## Rb3LiBr4 in #12
the Bethe-Salpeter equation for an X-ray absorption spectrum (on r2SCAN's bands) results
Li K-edge XANES first-peak cross section (BSE): 9.90 Mb